SnO2 bulk phase (space group P42/mnm), etch reaction SnO2(s) + 4 CH3SH(g) → Sn(SCH3)4(g) + 2 H2O(g) | r²SCAN+rVV10 | overall reaction energy per removed atom 0.31 eV
GaN, complex formed by Li on the Ga site and Sn on the Ga site, charge -1, Cs symmetry, local vibrational mode: the 3rd highest of 9, mostly of atoms other than the defect's Li | DFT-r2SCAN (remark: may lie within the host's longitudinal optical band) | fraction of the mode's kinetic energy on an N atom 2.00 Å from the defect's Li (larger fraction of 2 such atoms) 0.26 | kinetic energy distribution (KED) fraction for the more weakly contributing of 2 N atoms located 2.00 Å from the defect Li 0.25 | fraction of the mode's kinetic energy on one N atom 2.03 Å from the defect Li atom 0.20